{"formula": "O14 P4 Sn3", "sg": "P21/c", "xc": "HSE", "total magnetic moment per atom [μB/atom]": 0.00}
{"formula": "Ag3 N1 O3 Se1", "sg": "R3c", "xc": "r²SCAN+rVV10", "total magnetic moment per atom [μB/atom]": 0.00}